Relaxed structures from a DFT study of these cases:
- N on O's site with added H near the interface of amorphous SiO2 on β-Ga2O3(-201)
- N on O's site near the interface of amorphous SiO2 on β-Ga2O3(-201)

They can include metastable forms and reference structures, such as a clean host or a free molecule. Learned potentials proposed many of the starting structures, and made any amorphous part.

A periodic cell (Ga60HNO155Si33, charge +3, net moment 1 μB), relaxed in HSE06:
250
Lattice="10.5862 0 0 0.3246 10.5813 0 0 0 27.0751" pbc="T T T"
Ga 7.999 0.589 0.332
Ga 4.104 6.816 0.274
Ga 10.274 2.899 0.583
Ga 1.758 4.772 0.675
O 9.767 1.131 0.842
O 3.514 5.158 0.882
O 5.812 7.166 0.908
O 8.047 9.404 0.892
O 8.978 6.547 1.042
O 1.434 3.035 1.122
O 2.071 0.364 1.21
O 10.769 8.889 1.247
Ga 6.377 8.832 1.253
O 6.925 1.627 1.391
O 3.041 7.991 1.359
O 4.143 2.398 1.519
O 6.279 4.491 1.49
O 5.146 10.116 1.511
O 9.085 3.856 1.551
O 0.838 5.978 1.678
Ga 0.13 0.068 2.24
Ga 7.452 3.231 2.225
Ga 9.044 8.436 2.229
Ga 4.554 4.231 2.284
Ga 6.616 6.133 2.329
Ga 5.394 1.125 2.4
Ga 1.479 7.551 2.399
Ga 3.514 9.602 2.357
Ga 2.355 2.081 2.452
Ga 9.701 5.461 2.511
O 7.205 7.993 2.949
O 9.534 10.032 3.238
O 0.739 1.506 3.331
O 1.722 9.32 3.305
O 3.498 0.806 3.415
O 5.674 2.846 3.401
O 2.981 3.669 3.362
O 7.968 5.318 3.438
O 5.103 5.719 3.424
O 10.049 7.28 3.395
O 8.483 2.283 3.635
O 6.384 0.075 3.661
O 0.138 4.37 3.713
O 4.527 8.568 3.656
O 2.324 6.524 3.762
Ga 8.069 0.578 4.139
Ga 10.177 2.699 4.174
Ga 1.838 4.821 4.222
Ga 6.205 9.003 4.228
Ga 4.023 6.917 4.251
Ga 5.58 3.069 5.229
Ga 1.545 9.416 5.198
Ga 3.407 0.939 5.283
Ga 7.774 5.215 5.274
Ga 9.945 7.303 5.254
O 5.091 1.402 5.843
O 7.265 3.537 5.832
O 1.03 7.768 5.836
O 3.219 9.845 5.817
O 9.458 5.639 5.882
O 0.076 0.027 6.021
O 7.918 0.679 6.001
O 6.585 6.412 6.002
O 8.745 8.49 5.974
O 2.277 2.135 6.112
O 10.085 2.805 6.053
O 4.449 4.234 6.095
O 1.68 4.908 6.085
O 3.839 7.037 6.096
O 6.02 9.144 6.052
Ga 6.107 0.302 7.024
Ga 8.338 2.428 7
Ga 9.412 10.024 7.005
Ga 0.688 1.556 7.084
Ga 2.886 3.683 7.114
Ga 10.495 4.547 7.095
Ga 5.043 5.814 7.061
Ga 2.07 6.677 7.073
Ga 7.218 7.9 7.057
Ga 4.217 8.808 7.108
O 7.623 9.637 8.021
O 9.474 1.216 8.081
O 6.81 1.794 8.062
O 1.086 3.313 8.147
O 3.261 5.417 8.108
O 0.532 6.076 8.117
O 5.433 7.556 8.08
O 2.663 8.222 8.097
O 4.851 10.375 8.075
O 8.922 3.944 8.162
O 1.688 0.516 8.346
O 6.111 4.771 8.281
O 8.251 6.833 8.3
O 10.394 8.963 8.273
O 3.963 2.654 8.44
Ga 5.71 3.066 8.713
Ga 9.949 7.277 8.82
Ga 3.374 0.962 8.929
Ga 7.781 5.174 8.913
Ga 1.496 9.415 8.853
Ga 9.111 1.445 9.916
Ga 5.236 7.642 9.932
Ga 7.486 9.689 9.853
Ga 0.873 3.396 10.01
Ga 3.087 5.496 9.955
H 5.918 1.1 10.35
O 4.811 5.905 10.435
O 6.952 8.059 10.427
O 9.081 10.309 10.44
O 0.201 1.814 10.615
O 6.38 3.062 10.564
O 2.57 3.845 10.588
O 5.911 0.201 10.692
O 2.011 6.763 10.743
O 9.813 7.33 10.685
O 4.155 8.87 10.701
O 1.284 9.465 10.699
O 3.107 1.139 10.766
O 7.609 5.299 10.803
O 10.319 4.587 10.934
N 7.731 2.538 11.038
Ga 7.984 7.048 11.633
Ga 10.177 9.2 11.586
Ga 0.485 6.191 11.684
Ga 1.399 0.662 11.842
Ga 5.764 5.041 11.81
Ga 2.649 8.343 11.757
Ga 8.742 4.095 11.909
Ga 4.598 10.411 11.929
Ga 3.413 2.768 11.994
O 8.627 8.653 12.469
O 4.805 1.613 12.606
Ga 6.579 1.951 12.561
O 10.363 0.12 12.688
O 4.228 4.363 12.705
O 6.349 6.529 12.683
O 2.905 10.005 12.669
O 0.7 7.864 12.82
O 1.862 2.267 12.915
O 1.441 5.12 12.959
O 8.932 5.912 12.971
O 3.634 7.228 12.985
O 5.676 9.401 13.168
O 9.63 2.966 13.274
O 6.885 3.686 13.334
O 7.546 0.675 13.542
Ga 9.316 1.188 13.65
Ga 3.106 5.622 13.587
Ga 7.444 9.438 13.582
Ga 0.774 3.547 13.679
Ga 5.311 7.67 13.749
Si 8.406 6.581 14.441
Si 0.558 7.89 14.457
O 7.364 7.843 14.561
Si 6.973 3.927 14.983
O 1.638 6.843 15.035
O 9.763 7.266 15.021
O 0.86 9.391 14.962
O 7.811 5.286 15.236
O 0.678 4.196 15.378
O 4.772 7.278 15.422
O 9.384 0.593 15.549
O 7.661 2.574 15.585
O 5.489 4.024 15.609
O 3.106 5.122 15.585
Si 1.458 5.479 15.92
Si 0.587 10.452 16.136
O 1.251 1.123 16.328
Si 8.132 1.31 16.473
O 3.238 2.811 16.454
Si 4.136 4.137 16.467
Si 4.845 8.071 16.789
O 6.952 0.306 16.884
O 3.914 9.421 16.853
O 6.388 8.493 17.117
O 0.918 5.897 17.347
Si 2.172 2.012 17.366
O 0.446 9.596 17.459
O 8.973 1.721 17.754
O 4.379 4.648 17.971
O 4.259 7.204 18.035
Si 6.781 9.765 18.018
O 8.122 4.123 18.192
O 3.105 1.095 18.273
O 1.297 2.941 18.349
Si 3.835 10.132 18.323
O 9.141 6.409 18.709
O 6.462 6.093 18.783
Si 10.759 6.261 18.752
O 5.398 10.118 18.83
Si 8.488 2.733 18.92
Si 4.854 5.955 18.854
Si 0.98 9.221 18.96
O 8.016 9.492 19.021
Si 7.894 5.451 19.105
O 2.565 9.489 19.124
O 0.764 7.66 19.241
O 7.11 2.174 19.555
O 0.572 5.067 19.741
Si 0.655 3.458 19.763
O 9.749 2.843 19.907
O 10.539 10.089 19.866
Si 8.991 9.773 20.297
O 4.309 5.948 20.367
O 7.877 4.956 20.638
O 8.05 0.412 21.129
Si 6.923 1.551 21.054
O 1.482 3.06 21.06
O 5.441 0.944 21.233
O 9.109 8.525 21.316
O 3.297 10.321 21.738
Si 7.284 4.348 22.024
Si 4.393 5.614 21.97
O 7.313 2.731 22.077
Si 4.143 0.823 22.188
O 5.729 4.735 22.178
O 3.541 2.293 22.347
Si 2.349 3.356 22.388
O 3.038 4.814 22.372
O 0.891 8.802 22.546
Si 9.836 8.638 22.767
Si 2.159 9.8 22.83
O 4.526 6.9 22.95
O 8.254 4.923 23.167
O 1.176 0.595 23.333
O 9.272 9.984 23.491
O 9.344 7.332 23.585
O 4.67 0.406 23.657
O 1.41 3.133 23.72
O 3.066 9.211 24.028
Si 8.271 6.223 24.121
O 6.75 6.686 24.262
Si 0.867 1.756 24.377
Si 5.219 7.154 24.419
O 9.873 1.622 24.713
Si 4.405 9.892 24.662
Si 8.972 0.249 24.856
O 5.458 8.714 24.851
O 7.651 0.715 25.634
O 8.714 5.783 25.601
O 4.286 6.542 25.579
O 1.571 1.476 25.838
O 9.918 9.735 25.915
O 3.715 0.008 26.09
O 0.229 7.238 26.295
O 1.799 9.393 26.329
Si 2.212 0.212 26.633
O 10.723 4.635 26.701
Si 9.789 6.044 26.74
Si 0.363 8.791 26.662
